Computed values

single chromium adatom at an A-type step, with its square microfacet, on Rh(111) by DFT-PBEsol -> distance to the nearest Rh atom (at the step's foot) 2.40 Å, Bader charge (at the step's foot) 0.78 e, magnitude of its Hirshfeld spin moment (at the step's foot) 2.78 μB